Computed values

Formula & System & Theory & Remark & Result \\
\hline
O at the bcc Mo Σ17 (530)[001] symmetric tilt grain boundary & substituting on the most compressed Mo site, one solute atom per 0.87 nm² & r2SCAN meta-GGA & this method missed its lab check; the solute relaxes over 1 Å off that site & segregation energy from an interstitial site in bulk Mo (negative if bound) -1.41 eV \\
O at the coincidence interface of Mo(110) with TiN(001) & one solute atom per 0.84 nm², matched at 12:10 surface cells, rotated by 26.2°, TiN strained by -1.9% and -4.1% & r2SCAN meta-GGA & not checked against measurements; an idealized interface, with no sites tried inside the TiN & segregation energy from an interstitial site in bulk Mo (negative if bound) (most stable site) -2.72 eV \\